Relaxed structures from a DFT study of S on As's site at the Al core of the 90° Shockley partial in AlAs (F-43m)

They can include metastable forms and reference structures, such as a clean host or a free molecule. Learned potentials proposed many of the starting structures, and made any amorphous part.

The defect in the dipole's cell (Al288As287S, charge -1), relaxed in r2SCAN:
576
Lattice="19.6482 -19.728 0.0167 22.0094 19.728 -0.0284 0 0 16.0645" pbc="T T T"
As 20.453 -16.857 0.016
Al 22.748 -16.028 0.018
As 15.681 -13.562 0.025
As 22.634 -13.572 0.008
Al 18.002 -12.737 0.023
As 10.992 -10.27 0.03
As 17.978 -10.271 0.015
Al 13.325 -9.431 0.009
Al 20.298 -9.45 0.011
As 20.338 -6.988 0.007
Al 29.489 -6.271 0.013
Al 22.659 -6.16 0.001
Al 8.61 -6.124 0.023
Al 15.718 -6.148 0.004
As 29.515 -3.852 0.003
As 8.518 -3.66 0.022
As 15.853 -3.691 -0.002
Al 3.811 -2.87 0.023
Al 18.215 -2.868 0
As 38.18 -0.417 0.013
Al 1.105 0.411 0.027
Al 7.936 0.395 0.04
As 35.468 2.834 0.03
As 21.203 2.875 -0.009
Al 23.542 3.705 -0.011
Al 37.783 3.695 0.012
Al 16.686 3.764 -0.007
As 30.668 6.089 0.029
As 16.754 6.205 0.002
As 23.644 6.167 -0.004
Al 19.053 7.012 -0.004
Al 25.98 6.975 0.001
Al 32.997 6.96 0.018
As 26.006 9.445 0.001
As 19.064 9.464 0.003
Al 14.456 10.249 0.02
Al 21.367 10.288 -0.003
Al 28.333 10.27 0.013
As 21.319 12.746 -0.002
As 28.302 12.742 0.001
Al 16.69 13.554 0.017
Al 23.627 13.566 -0.005
As 23.512 16.025 -0.011
Al 18.843 16.857 0.006
As 36.224 -3.724 0.051
Al 31.767 -2.952 0.112
As 31.454 -0.585 0.103
As 3.448 -0.419 0.081
Al 35.799 0.354 0.113
Al 30.672 3.585 0.069
As 14.414 12.69 0.054
Al 13.981 0.613 0.249
Al 11.655 0.605 1.355
As 12.257 -3.573 1.86
Al 24.386 0.413 1.923
As 10.973 2.93 1.927
As 16.989 -16.846 2.034
Al 19.295 -16.021 2.03
As 19.181 -13.561 2.024
As 26.076 -13.529 1.992
Al 14.48 -12.764 2.035
Al 21.487 -12.74 2.02
As 14.479 -10.277 2.023
As 21.452 -10.283 2.013
As 28.343 -10.272 1.994
Al 23.758 -9.46 2.008
Al 30.661 -9.508 2.006
Al 9.829 -9.404 2.039
Al 16.813 -9.447 2.025
As 30.645 -7.084 2.004
As 16.856 -6.977 2.026
As 23.782 -7.005 2.006
As 9.84 -6.905 2.028
Al 19.194 -6.159 2.017
Al 26.088 -6.188 2.001
Al 12.19 -6.062 1.957
As 5.032 -3.672 2.037
As 19.33 -3.696 2.019
As 26.177 -3.735 1.997
Al 21.674 -2.861 2.001
Al 28.484 -2.926 1.998
Al 14.703 -2.815 1.986
As 28.833 -0.485 2.015
As 22.022 -0.411 1.988
Al 17.547 0.413 2.029
Al 39.331 0.421 1.998
As 4.236 2.866 2.008
As 17.766 2.875 2.001
As 24.707 2.868 1.986
Al 27.09 3.65 1.985
Al 34.221 3.566 2.049
Al 20.074 3.709 2.001
Al 6.491 3.756 1.965
Al 13.239 3.802 1.972
As 27.153 6.131 2.001
As 34.161 6.079 2.02
As 13.302 6.235 2.003
As 20.18 6.169 2.004
Al 29.503 6.939 2.038
Al 8.721 7.023 1.964
Al 15.609 7.005 2.009
Al 22.494 6.999 2.002
As 15.611 9.447 2.019
As 29.52 9.436 2.02
As 22.523 9.462 2.006
Al 17.905 10.276 2.01
Al 24.842 10.285 2.006
As 17.858 12.727 2.012
As 24.81 12.752 2.006
Al 20.149 13.56 2.006
Al 27.131 13.589 2.01
As 20.032 16.014 1.998
Al 22.318 16.848 1.996
As 22.009 19.305 1.998
Al 32.914 -6.206 2.077
As 32.864 -3.765 2.142
Al 7.357 -2.796 2.068
Al 35.101 -2.805 2.06
As 15.271 -0.419 2.063
As 34.576 -0.43 2.064
Al 4.65 0.419 2.065
As 31.811 2.738 2.116
As 7.031 -0.342 2.18
Al 31.253 0.301 2.296
As 11.794 -0.389 3.67
Al 11.199 -2.762 3.931
Al 27.679 0.397 3.92
Al 35.907 0.384 3.888
As 20.452 -16.853 4.041
Al 22.747 -16.025 4.038
As 15.696 -13.557 4.037
As 22.638 -13.57 4.028
Al 18.015 -12.737 4.033
Al 24.932 -12.742 4.017
As 10.991 -10.275 4.042
As 17.987 -10.274 4.027
As 24.891 -10.295 4.015
Al 20.306 -9.454 4.023
Al 27.192 -9.488 4.005
Al 13.315 -9.403 4.021
As 27.186 -7.054 4.008
As 20.342 -6.995 4.02
As 13.335 -6.909 3.998
Al 29.503 -6.329 4.009
Al 22.659 -6.167 4.014
Al 15.695 -6.122 4.03
Al 8.682 -6.011 4.04
As 29.495 -3.921 3.985
As 15.799 -3.653 4.038
As 22.78 -3.709 4.011
As 36.272 -3.736 4.023
As 8.713 -3.491 4.047
Al 3.791 -2.877 4.036
Al 25.1 -2.882 4
Al 18.184 -2.85 4.022
As 3.454 -0.421 4.028
As 25.373 -0.427 3.99
As 38.261 -0.414 4.018
Al 1.13 0.419 4.018
Al 14.092 0.394 4.036
Al 20.915 0.423 4.021
As 28.222 2.825 4.026
As 35.502 2.848 4.038
As 14.326 2.867 3.964
As 21.209 2.878 4.008
As 7.571 3.012 4.005
Al 16.626 3.695 4.002
Al 23.547 3.706 3.993
Al 37.811 3.706 4.014
Al 9.87 3.79 3.956
As 9.868 6.232 3.96
As 16.725 6.154 4.012
As 23.653 6.173 4.005
Al 12.166 7.027 4.005
Al 19.029 6.983 4.01
Al 25.988 6.991 4.002
Al 32.996 6.953 4.023
As 19.052 9.44 4.012
As 12.157 9.458 4.01
As 26.025 9.468 4.01
Al 14.463 10.25 4.024
Al 21.356 10.274 4.013
Al 28.357 10.311 4.018
As 14.434 12.688 4.041
As 21.312 12.733 4.012
As 28.36 12.804 4.012
Al 16.712 13.546 4.021
Al 23.618 13.557 4.012
As 23.498 16.016 4.006
Al 18.885 16.857 4.01
As 18.57 -0.407 4.079
Al 30.652 3.576 4.104
As 30.66 6.079 4.067
Al 31.717 -3.034 4.19
Al 8.052 0.611 4.276
As 31.251 -0.623 4.715
Al 10.373 0.601 5.381
As 28.932 -0.613 5.758
As 34.905 -0.455 5.944
As 10.984 2.934 5.94
As 19.181 -13.561 6.046
As 26.074 -13.525 6.041
Al 14.517 -12.724 6.04
Al 21.489 -12.741 6.038
As 21.452 -10.283 6.034
As 28.346 -10.272 6.013
As 14.493 -10.249 6.026
Al 23.759 -9.46 6.025
Al 30.657 -9.491 6.034
Al 9.829 -9.404 6.047
Al 16.826 -9.439 6.032
As 30.649 -7.06 6.038
As 16.866 -6.976 6.024
As 23.782 -7.007 6.024
As 9.838 -6.905 6.048
Al 19.201 -6.159 6.025
Al 26.092 -6.204 6.017
Al 12.187 -6.062 6.026
As 26.172 -3.755 6.012
As 5.009 -3.702 6.036
As 19.333 -3.701 6.02
As 12.247 -3.572 6.025
Al 28.49 -3.026 5.98
Al 21.672 -2.866 6.017
Al 35.147 -2.919 6.03
Al 7.321 -2.812 6.039
As 22.014 -0.417 6.027
Al 24.33 0.441 6.002
Al 39.376 0.431 6.01
As 4.227 2.874 6.04
As 17.738 2.872 6.02
As 24.681 2.89 6.012
Al 13.272 3.733 5.98
Al 20.061 3.699 6.013
Al 27.044 3.703 5.999
Al 34.307 3.686 6.047
Al 6.491 3.759 6.043
As 13.298 6.183 5.997
As 20.172 6.162 6.018
As 27.136 6.17 6.021
As 34.205 6.159 6.033
Al 8.725 7.016 5.975
Al 15.599 6.99 6.018
Al 22.49 6.989 6.013
Al 29.486 6.971 6.044
As 15.607 9.436 6.029
As 22.518 9.453 6.02
As 29.513 9.458 6.032
Al 17.908 10.258 6.02
Al 24.838 10.273 6.018
As 17.869 12.706 6.017
As 24.8 12.737 6.018
Al 20.157 13.555 6.023
Al 27.119 13.567 6.015
As 20.047 16.013 6.018
Al 22.333 16.853 6.021
As 22.065 19.316 6.023
As 16.989 -16.844 6.059
Al 19.3 -16.021 6.058
Al 32.951 -6.276 6.08
As 32.923 -3.844 6.136
Al 14.661 -2.793 6.065
As 6.754 -0.408 6.109
Al 4.481 0.412 6.075
Al 17.374 0.424 6.072
As 31.972 2.818 6.14
As 14.985 -0.345 6.186
Al 32.66 0.431 6.409
As 10.226 -0.409 7.681
Al 10.839 -2.792 7.941
As 25.545 -0.413 7.936
Al 27.938 0.417 7.859
Al 35.974 0.389 7.942
Al 9.892 3.779 7.945
Al 24.931 -12.711 8.036
As 17.981 -10.267 8.045
As 24.908 -10.262 8.039
Al 13.324 -9.428 8.039
Al 20.302 -9.446 8.039
Al 27.214 -9.449 8.019
As 13.365 -6.951 8.014
As 20.341 -6.985 8.037
As 27.233 -7 8.026
Al 22.662 -6.158 8.03
Al 29.547 -6.213 8.039
Al 15.715 -6.147 8.035
As 29.613 -3.753 8.028
As 36.28 -3.787 8.03
As 15.848 -3.689 8.029
As 22.793 -3.696 8.024
Al 18.209 -2.866 8.033
Al 25.12 -2.86 8.008
As 18.571 -0.422 8.028
As 38.288 -0.431 8.021
Al 20.892 0.428 8.017
As 7.643 2.876 8.041
As 21.195 2.881 8.025
As 28.251 2.86 7.983
As 14.391 3.019 8.024
Al 23.532 3.715 8.02
Al 37.808 3.708 8.04
Al 16.682 3.767 8.032
As 9.863 6.216 7.977
As 16.752 6.208 8.031
As 23.638 6.175 8.029
Al 12.172 6.991 8.004
Al 19.053 7.012 8.03
Al 25.973 6.986 8.033
Al 32.995 6.969 8.038
As 12.16 9.424 8.013
As 19.063 9.464 8.035
As 26.001 9.453 8.034
Al 14.463 10.226 8.044
Al 21.368 10.284 8.032
Al 28.33 10.275 8.041
As 21.322 12.742 8.035
As 28.299 12.746 8.032
Al 16.721 13.497 8.028
Al 23.631 13.562 8.031
As 23.518 16.022 8.031
Al 18.887 16.832 8.028
As 20.466 -16.851 8.075
Al 22.76 -16.018 8.067
As 15.686 -13.554 8.055
As 22.644 -13.56 8.052
Al 18.009 -12.732 8.051
As 10.99 -10.264 8.06
Al 8.607 -6.122 8.06
As 8.514 -3.658 8.066
Al 3.817 -2.87 8.059
As 3.463 -0.418 8.127
Al 1.131 0.418 8.088
Al 7.941 0.397 8.07
As 35.49 2.833 8.059
Al 30.655 3.628 8.087
As 30.658 6.116 8.054
As 14.433 12.665 8.078
Al 31.936 -3.021 8.204
Al 13.98 0.618 8.285
As 32.5 -0.615 8.698
Al 11.655 0.59 9.394
As 34.761 -0.609 9.83
As 12.26 -3.573 9.896
As 28.821 -0.472 9.911
As 26.085 -13.536 10.047
As 21.453 -10.274 10.046
As 28.339 -10.273 10.025
Al 30.658 -9.521 10.032
Al 23.759 -9.445 10.041
As 30.643 -7.095 10.035
As 23.79 -6.991 10.036
Al 19.193 -6.158 10.046
Al 26.101 -6.179 10.029
Al 12.193 -6.061 9.992
As 19.33 -3.695 10.048
As 26.196 -3.72 10.016
Al 21.672 -2.858 10.03
Al 28.509 -2.931 10.023
Al 14.706 -2.818 10.021
As 22.022 -0.408 10.015
Al 24.381 0.427 9.962
Al 39.324 0.429 10.046
As 10.94 2.915 9.959
As 17.767 2.877 10.037
As 24.701 2.878 10.016
Al 20.075 3.712 10.04
Al 27.077 3.67 10.023
Al 6.506 3.76 10.011
Al 13.223 3.793 10.016
As 27.148 6.145 10.034
As 34.153 6.083 10.042
As 13.294 6.225 10.033
As 20.179 6.173 10.041
Al 8.726 7.024 9.977
Al 15.606 6.993 10.042
Al 22.494 7.001 10.041
As 22.523 9.465 10.044
As 29.517 9.45 10.05
Al 17.905 10.263 10.048
Al 24.844 10.288 10.045
As 24.813 12.756 10.045
Al 20.151 13.549 10.045
Al 27.136 13.593 10.045
As 20.032 16.006 10.044
Al 22.319 16.844 10.036
As 21.997 19.301 10.043
As 16.988 -16.843 10.071
Al 19.294 -16.014 10.069
As 19.177 -13.556 10.059
Al 14.479 -12.763 10.063
Al 21.482 -12.73 10.051
As 14.477 -10.277 10.053
Al 9.831 -9.401 10.071
Al 16.811 -9.448 10.054
As 16.855 -6.977 10.055
As 9.842 -6.903 10.062
Al 32.937 -6.313 10.128
As 5.04 -3.662 10.077
Al 35.149 -3.04 10.055
Al 7.365 -2.782 10.117
As 15.266 -0.419 10.101
Al 4.637 0.413 10.115
Al 17.544 0.415 10.069
As 31.767 2.786 10.139
As 4.263 2.867 10.078
Al 34.201 3.579 10.056
Al 29.494 6.96 10.068
As 15.609 9.433 10.054
As 17.859 12.715 10.055
As 32.896 -3.888 10.238
As 7.03 -0.306 10.229
Al 31.069 0.404 10.381
As 11.787 -0.389 11.715
Al 27.728 0.389 11.912
Al 24.918 -12.733 12.049
As 24.886 -10.289 12.048
Al 27.189 -9.488 12.037
As 27.182 -7.054 12.038
As 20.341 -6.993 12.049
As 13.339 -6.91 12.031
Al 29.5 -6.332 12.041
Al 22.657 -6.161 12.042
As 29.493 -3.919 12.014
As 22.784 -3.703 12.034
Al 25.106 -2.876 12.024
Al 11.207 -2.767 11.969
As 25.407 -0.422 12.002
As 38.116 -0.423 11.99
Al 35.729 0.406 12.001
As 28.226 2.826 12.046
As 14.323 2.864 12
As 21.216 2.878 12.041
S 7.587 3.049 12.045
Al 16.627 3.695 12.038
Al 23.554 3.703 12.036
Al 37.793 3.694 12.04
Al 9.882 3.786 11.98
As 9.837 6.214 11.988
As 16.722 6.153 12.049
As 23.657 6.171 12.042
Al 12.155 7.003 12.035
Al 19.028 6.985 12.049
Al 25.992 6.988 12.047
As 12.142 9.436 12.04
As 26.028 9.466 12.047
As 28.363 12.805 12.047
Al 23.615 13.555 12.05
As 23.491 16.014 12.048
Al 18.86 16.85 12.043
As 20.444 -16.856 12.078
Al 22.729 -16.014 12.074
As 15.679 -13.568 12.068
As 22.627 -13.563 12.061
Al 18.001 -12.741 12.065
As 10.994 -10.273 12.072
As 17.979 -10.277 12.058
Al 20.298 -9.453 12.054
Al 13.317 -9.403 12.054
Al 15.699 -6.123 12.062
Al 8.685 -6.017 12.075
As 36.257 -3.759 12.105
As 15.805 -3.655 12.07
As 8.721 -3.491 12.083
Al 3.784 -2.882 12.073
Al 18.19 -2.85 12.055
As 3.427 -0.43 12.067
As 18.581 -0.407 12.111
Al 1.099 0.413 12.067
Al 14.091 0.391 12.076
Al 20.929 0.422 12.059
As 35.456 2.857 12.052
Al 30.637 3.627 12.146
As 30.652 6.114 12.095
Al 32.996 6.958 12.057
As 19.048 9.443 12.056
Al 14.459 10.21 12.069
Al 21.354 10.274 12.052
Al 28.359 10.311 12.056
As 14.435 12.64 12.107
As 21.308 12.733 12.056
Al 16.705 13.516 12.071
Al 31.715 -3.031 12.223
Al 8.076 0.628 12.303
As 31.214 -0.617 12.618
Al 10.396 0.637 13.422
As 28.902 -0.632 13.783
As 26.08 -13.543 14.049
As 28.336 -10.28 14.044
Al 26.077 -6.21 14.048
As 26.149 -3.761 14.038
Al 28.469 -3.047 14.024
Al 24.379 0.423 14.049
Al 39.246 0.411 14.041
As 4.244 2.865 14.042
As 17.746 2.869 14.05
As 24.695 2.877 14.048
As 10.966 2.965 13.975
Al 13.276 3.745 14.009
Al 20.068 3.697 14.046
As 13.293 6.189 14.033
Al 8.726 7.014 14.019
Al 22.493 6.988 14.049
As 21.974 19.314 14.042
As 16.956 -16.854 14.084
Al 19.27 -16.03 14.083
As 19.163 -13.568 14.076
Al 14.514 -12.724 14.078
Al 21.47 -12.743 14.072
As 14.494 -10.25 14.059
As 21.44 -10.285 14.064
Al 23.745 -9.46 14.055
Al 30.649 -9.501 14.066
Al 9.832 -9.41 14.082
Al 16.826 -9.439 14.066
As 30.627 -7.075 14.071
As 16.869 -6.976 14.057
As 23.767 -7.009 14.052
As 9.843 -6.911 14.079
Al 32.924 -6.275 14.119
Al 19.203 -6.159 14.058
Al 12.191 -6.066 14.06
As 5.014 -3.696 14.068
As 19.341 -3.701 14.051
As 12.255 -3.575 14.059
Al 21.683 -2.865 14.05
Al 35.083 -2.914 14.1
Al 7.326 -2.805 14.062
Al 14.67 -2.796 14.098
As 34.816 -0.455 14.057
As 6.757 -0.383 14.118
As 22.047 -0.419 14.056
Al 4.469 0.398 14.1
Al 17.384 0.421 14.103
As 31.956 2.845 14.135
Al 27.064 3.672 14.053
Al 34.278 3.693 14.095
Al 6.494 3.753 14.069
As 27.146 6.147 14.058
As 20.175 6.161 14.052
As 34.204 6.165 14.066
Al 15.6 6.988 14.058
Al 29.49 6.967 14.095
As 15.605 9.431 14.079
As 22.521 9.452 14.054
As 29.515 9.455 14.069
Al 17.9 10.268 14.065
Al 24.841 10.272 14.054
As 17.853 12.721 14.081
As 24.804 12.738 14.052
Al 20.142 13.566 14.06
Al 27.124 13.569 14.051
As 20.018 16.027 14.06
Al 22.308 16.857 14.054
As 32.868 -3.85 14.182
As 14.995 -0.349 14.218
Al 32.545 0.434 14.351
As 10.221 -0.401 15.698
Al 28.057 0.345 15.947
As 13.368 -6.954 16.048
Al 25.119 -2.854 16.049
Al 10.842 -2.789 15.966
As 25.589 -0.422 15.992
Al 20.909 0.421 16.044
As 28.277 2.816 16.029
As 7.646 2.874 16.026
As 14.397 3.015 16.045
Al 9.891 3.79 16.007
As 9.862 6.224 16.02
Al 12.172 6.999 16.045
As 12.157 9.432 16.048
Al 24.921 -12.728 16.063
As 24.888 -10.284 16.056
Al 27.192 -9.48 16.055
As 27.185 -7.044 16.058
As 22.793 -3.7 16.06
As 18.585 -0.425 16.057
